First-principles data

## the gas-phase ligand exchange SiCl4 + AlH3 → SiHCl3 + AlH2Cl
ωB97M-V//ωB97X-D3(BJ) results
Eckart tunnelling factor κ at 100 °C for the highest TS: 1
Eckart tunnelling factor κ at 200 °C for the highest TS: 1
Eckart tunnelling factor κ at 300 °C for the highest TS: 1
Eckart tunnelling factor κ at 400 °C for the highest TS: 1

## the gas-phase protolysis SiHCl3 + CH3OH → SiHCl2OCH3 + HCl
ωB97M-V//ωB97X-D3(BJ) results
Eckart tunnelling factor κ at 100 °C for the highest TS: 1
Eckart tunnelling factor κ at 200 °C for the highest TS: 1
Eckart tunnelling factor κ at 300 °C for the highest TS: 1
Eckart tunnelling factor κ at 400 °C for the highest TS: 1

## the gas-phase reaction HfCpCl3 + SiH(OSiH3)3 → HfHCpCl2 + SiCl(OSiH3)3, second reactant: a molecular model of a hydride; surface modeled: silica
ωB97M-V//ωB97X-D3(BJ) results
remark: another of the model's groups binds in the highest saddle, which may lie too low
Eckart tunnelling factor κ at 100 °C for the highest TS: 1
Eckart tunnelling factor κ at 200 °C for the highest TS: 1
Eckart tunnelling factor κ at 300 °C for the highest TS: 1
Eckart tunnelling factor κ at 400 °C for the highest TS: 1

## the gas-phase ligand exchange Ni(CH2CHCH2)Cp + SiH3N(CH3)2 → Ni(N(CH3)2)Cp + SiH3CH2CHCH2
ωB97M-V//ωB97X-D3(BJ) results
tunneling factor κ from the Eckart model at 100 °C for the triplet pathway's highest transition state: 1
tunneling factor κ from the Eckart model at 200 °C for the triplet pathway's highest transition state: 1
tunneling factor κ from the Eckart model at 300 °C for the triplet pathway's highest transition state: 1
tunneling factor κ from the Eckart model at 400 °C for the triplet pathway's highest transition state: 1

## vapor-phase ligand metathesis of Ir(CH2CHCH2)(CO)3 with Al(CH3)3 giving Ir(CH3)(CO)3 and Al(CH2CHCH2)(CH3)2
ωB97M-V//ωB97X-D3(BJ) results
Eckart tunnelling factor κ at 100 °C for the highest TS: 1
Eckart tunnelling factor κ at 200 °C for the highest TS: 1
Eckart tunnelling factor κ at 300 °C for the highest TS: 1
Eckart tunnelling factor κ at 400 °C for the highest TS: 1

## addition OsO4(g) + NH3(g) → OsO3(NH2)(OH)(g)
ωB97M-V//ωB97X-D3(BJ) results
Eckart tunnelling factor κ at 100 °C for the highest TS: 2.2
Eckart tunnelling factor κ at 200 °C for the highest TS: 1.6
Eckart tunnelling factor κ at 300 °C for the highest TS: 1.4
Eckart tunnelling factor κ at 400 °C for the highest TS: 1.3

## the gas-phase protolysis TaBr5 + HCOOH → Ta(HCOO)Br4 + HBr
ωB97M-V//ωB97X-D3(BJ) results
Eckart tunnelling factor κ at 100 °C for the highest TS: 1
Eckart tunnelling factor κ at 200 °C for the highest TS: 1
Eckart tunnelling factor κ at 300 °C for the highest TS: 1
Eckart tunnelling factor κ at 400 °C for the highest TS: 1

## gas-phase abstraction from SnCl2 by SiH3 to form SnCl and SiH3Cl
ωB97M-V//ωB97X-D3(BJ) results
Eckart tunnelling factor κ at 100 °C for the highest TS: 1
Eckart tunnelling factor κ at 200 °C for the highest TS: 1
Eckart tunnelling factor κ at 300 °C for the highest TS: 1
Eckart tunnelling factor κ at 400 °C for the highest TS: 1

## the gas-phase oxidative addition RhH(CO)3 + H2O → RhH2(OH)(CO)3
ωB97M-V//ωB97X-D3(BJ) results
Eckart tunnelling factor κ at 100 °C for the highest TS: 3
Eckart tunnelling factor κ at 200 °C for the highest TS: 1.9
Eckart tunnelling factor κ at 300 °C for the highest TS: 1.5
Eckart tunnelling factor κ at 400 °C for the highest TS: 1.4

## gas-phase ligand exchange Ir(EtCp)(chd) + AlCl3 → Ir(chd)Cl + Al(EtCp)Cl2, chd: 1,3-cyclohexadiene
ωB97M-V//ωB97X-D3(BJ) results
Eckart tunnelling factor κ at 100 °C for the highest TS: 1
Eckart tunnelling factor κ at 200 °C for the highest TS: 1
Eckart tunnelling factor κ at 300 °C for the highest TS: 1
Eckart tunnelling factor κ at 400 °C for the highest TS: 1

## the gas-phase reaction HN(CH3)2 + SiF(OSiH3)3 → HF + Si(OSiH3)3(N(CH3)2), second reactant: a molecular model of a fluoride; surface modeled: silica
ωB97M-V//ωB97X-D3(BJ) results
Eckart tunnelling factor κ at 100 °C for the highest TS: 1
Eckart tunnelling factor κ at 200 °C for the highest TS: 1
Eckart tunnelling factor κ at 300 °C for the highest TS: 1
Eckart tunnelling factor κ at 400 °C for the highest TS: 1

## O-atom transfer CrO2Cl2(g) + CO(g) → CrOCl2(g) + CO2(g)
ωB97M-V//ωB97X-D3(BJ) results
remark: spin-contaminated
Eckart transmission coefficient at 100 °C for the highest-energy transition state of the singlet path: 1.3
Eckart transmission coefficient at 200 °C for the highest-energy transition state of the singlet path: 1.2
Eckart transmission coefficient at 300 °C for the highest-energy transition state of the singlet path: 1.1
Eckart transmission coefficient at 400 °C for the highest-energy transition state of the singlet path: 1.1

## the gas-phase oxidative addition Rh(C2H4)Cp + CH4 → RhH(C2H4)(CH3)Cp
ωB97M-V//ωB97X-D3(BJ) results
Eckart tunnelling factor κ at 100 °C for the highest TS: 1.4
Eckart tunnelling factor κ at 200 °C for the highest TS: 1.3
Eckart tunnelling factor κ at 300 °C for the highest TS: 1.2
Eckart tunnelling factor κ at 400 °C for the highest TS: 1.1

## gas-phase proton-transfer reaction Ga(CH3)3 + HCl → Ga(CH3)2Cl + CH4
ωB97M-V//ωB97X-D3(BJ) results
Eckart tunnelling factor κ at 100 °C for the highest TS: 1.6
Eckart tunnelling factor κ at 200 °C for the highest TS: 1.3
Eckart tunnelling factor κ at 300 °C for the highest TS: 1.2
Eckart tunnelling factor κ at 400 °C for the highest TS: 1.2

## gas-phase oxidative-addition pathway from MoCl4 + H2O to MoH(OH)Cl4
ωB97M-V//ωB97X-D3(BJ) results
Eckart transmission coefficient at 100 °C for the highest-energy transition state of the singlet path: 2.6
Eckart transmission coefficient at 200 °C for the highest-energy transition state of the singlet path: 1.8
Eckart transmission coefficient at 300 °C for the highest-energy transition state of the singlet path: 1.5
Eckart transmission coefficient at 400 °C for the highest-energy transition state of the singlet path: 1.3

## gas-phase ligand exchange Si(CH3)3(N(CH3)2) + AlCl3 → SiCl(CH3)3 + Al(N(CH3)2)Cl2
ωB97M-V//ωB97X-D3(BJ) results
Eckart tunnelling factor κ at 100 °C for the highest TS: 1
Eckart tunnelling factor κ at 200 °C for the highest TS: 1
Eckart tunnelling factor κ at 300 °C for the highest TS: 1
Eckart tunnelling factor κ at 400 °C for the highest TS: 1

## gas-phase reaction Si(CH3)2(N(CH3)2)2 + Si(NH2)(OSiH3)3 → Si(CH3)2(N(CH3)2)(NHSi(OSiH3)3) + HN(CH3)2, second reactant: a molecular model of an amino group on oxide; surface modeled: silicon oxynitride
ωB97M-V//ωB97X-D3(BJ) results
Eckart tunnelling factor κ at 100 °C for the highest TS: 1
Eckart tunnelling factor κ at 200 °C for the highest TS: 1
Eckart tunnelling factor κ at 300 °C for the highest TS: 1
Eckart tunnelling factor κ at 400 °C for the highest TS: 1

## gas-phase proton-transfer reaction SiH(CH3)3 + HCOOH → SiH(CH3)2(OCHO) + CH4
ωB97M-V//ωB97X-D3(BJ) results
Eckart tunnelling factor κ at 100 °C for the highest TS: 3
Eckart tunnelling factor κ at 200 °C for the highest TS: 1.9
Eckart tunnelling factor κ at 300 °C for the highest TS: 1.5
Eckart tunnelling factor κ at 400 °C for the highest TS: 1.3

## gas-phase abstraction from SiH3N(CH3)2 by CH3 to form SiH3N(CH2)(CH3) and CH4
ωB97M-V//ωB97X-D3(BJ) results
Eckart tunnelling factor κ at 100 °C for the highest TS: 5.8
Eckart tunnelling factor κ at 200 °C for the highest TS: 2.8
Eckart tunnelling factor κ at 300 °C for the highest TS: 2
Eckart tunnelling factor κ at 400 °C for the highest TS: 1.7

## gas-phase reaction WF6 + cyclo[NHSiH2NHSiH2] → W(cyclo[NSiH2NHSiH2])F5 + HF, second reactant: a molecular model of a silazane ring of two Si; surface modeled: silicon nitride
ωB97M-V//ωB97X-D3(BJ) results
Eckart tunnelling factor κ at 100 °C for the highest TS: 1
Eckart tunnelling factor κ at 200 °C for the highest TS: 1
Eckart tunnelling factor κ at 300 °C for the highest TS: 1
Eckart tunnelling factor κ at 400 °C for the highest TS: 1

## the gas-phase addition MoO2F2 + SiH2Cl2 → MoO(SiH2ClO)ClF2
ωB97M-V//ωB97X-D3(BJ) results
Eckart tunnelling factor κ at 100 °C for the highest TS: 1
Eckart tunnelling factor κ at 200 °C for the highest TS: 1
Eckart tunnelling factor κ at 300 °C for the highest TS: 1
Eckart tunnelling factor κ at 400 °C for the highest TS: 1

## the gas-phase abstraction Ru(cymene)(tmm) + H → Ru(cyclo[C(C(CH3)2)CHCHC(CH3)CHCH])(tmm) + H2, cymene: p-cymene, tmm: trimethylenemethane
ωB97M-V//ωB97X-D3(BJ) results
Eckart tunnelling factor κ at 100 °C for the highest TS: 2.6
Eckart tunnelling factor κ at 200 °C for the highest TS: 1.8
Eckart tunnelling factor κ at 300 °C for the highest TS: 1.5
Eckart tunnelling factor κ at 400 °C for the highest TS: 1.4

## abstraction reaction ZrCl4 + H → ZrCl3 + HCl in the gas phase
ωB97M-V//ωB97X-D3(BJ) results
Eckart tunnelling factor κ at 100 °C for the highest TS: 1.1
Eckart tunnelling factor κ at 200 °C for the highest TS: 1.1
Eckart tunnelling factor κ at 300 °C for the highest TS: 1
Eckart tunnelling factor κ at 400 °C for the highest TS: 1

## gas-phase proton-transfer reaction Ga(CH3)3 + HCOOH → Ga(HCOO)(CH3)2 + CH4
ωB97M-V//ωB97X-D3(BJ) results
Eckart tunnelling factor κ at 100 °C for the highest TS: 1
Eckart tunnelling factor κ at 200 °C for the highest TS: 1
Eckart tunnelling factor κ at 300 °C for the highest TS: 1
Eckart tunnelling factor κ at 400 °C for the highest TS: 1

## gas-phase reaction Ru(C2H5)Cp(CO)2 + Si(NH2)4 → Ru(NHSi(NH2)3)(C2H5)(CO)2 + CpH, second reactant: a molecular model of an amino group; surface modeled: silicon nitride
ωB97M-V//ωB97X-D3(BJ) results
remark: another of the model's groups binds in the highest saddle, which may lie too low
Eckart tunnelling factor κ at 100 °C for the highest TS: 1
Eckart tunnelling factor κ at 200 °C for the highest TS: 1
Eckart tunnelling factor κ at 300 °C for the highest TS: 1
Eckart tunnelling factor κ at 400 °C for the highest TS: 1

## gas-phase ligand exchange Pt(MeCp)(CH3)3 + AlCl3 → Pt(MeCp)(CH3)2Cl + Al(CH3)Cl2
ωB97M-V//ωB97X-D3(BJ) results
Eckart tunnelling factor κ at 100 °C for the highest TS: 1
Eckart tunnelling factor κ at 200 °C for the highest TS: 1
Eckart tunnelling factor κ at 300 °C for the highest TS: 1
Eckart tunnelling factor κ at 400 °C for the highest TS: 1

## gas-phase ligand substitution of TiI4 with SiH3N(CH3)2, giving Ti(N(CH3)2)I3 and releasing SiH3I
ωB97M-V//ωB97X-D3(BJ) results
Eckart tunnelling factor κ at 100 °C for the highest TS: 1
Eckart tunnelling factor κ at 200 °C for the highest TS: 1
Eckart tunnelling factor κ at 300 °C for the highest TS: 1
Eckart tunnelling factor κ at 400 °C for the highest TS: 1

## gas-phase oxidative-addition pathway from PtCl2(CO)2 + CH3OH to PtH(CH3O)Cl2(CO)2
ωB97M-V//ωB97X-D3(BJ) results
Eckart tunnelling factor κ at 100 °C for the highest TS: 4.1
Eckart tunnelling factor κ at 200 °C for the highest TS: 2.2
Eckart tunnelling factor κ at 300 °C for the highest TS: 1.7
Eckart tunnelling factor κ at 400 °C for the highest TS: 1.5

## gas-phase reaction MoOCl4 + Si(OH)2(OSiH3)2 → MoO(OSi(OH)(OSiH3)2)Cl3 + HCl, second reactant: a molecular model of a geminal silanol; surface modeled: silica
ωB97M-V//ωB97X-D3(BJ) results
Eckart tunnelling factor κ at 100 °C for the highest TS: 1.4
Eckart tunnelling factor κ at 200 °C for the highest TS: 1.2
Eckart tunnelling factor κ at 300 °C for the highest TS: 1.2
Eckart tunnelling factor κ at 400 °C for the highest TS: 1.1

## gas-phase reaction RuO4 + SiH(OSiH3)3 → RuH(O)3(OSi(OSiH3)3), second reactant: a molecular model of a hydride; surface modeled: silica
ωB97M-V//ωB97X-D3(BJ) results
Eckart tunnelling factor κ at 100 °C for the highest TS: 1
Eckart tunnelling factor κ at 200 °C for the highest TS: 1
Eckart tunnelling factor κ at 300 °C for the highest TS: 1
Eckart tunnelling factor κ at 400 °C for the highest TS: 1

## the gas-phase ligand exchange NbCl5 + AlH3 → NbHCl4 + AlH2Cl
ωB97M-V//ωB97X-D3(BJ) results
Eckart tunnelling factor κ at 100 °C for the highest TS: 1
Eckart tunnelling factor κ at 200 °C for the highest TS: 1
Eckart tunnelling factor κ at 300 °C for the highest TS: 1
Eckart tunnelling factor κ at 400 °C for the highest TS: 1

## formation of WO(N(CH3)2)Cl3 and SiH3Cl from WOCl4 and SiH3N(CH3)2 by gas-phase ligand exchange
ωB97M-V//ωB97X-D3(BJ) results
Eckart tunnelling factor κ at 100 °C for the highest TS: 1
Eckart tunnelling factor κ at 200 °C for the highest TS: 1
Eckart tunnelling factor κ at 300 °C for the highest TS: 1
Eckart tunnelling factor κ at 400 °C for the highest TS: 1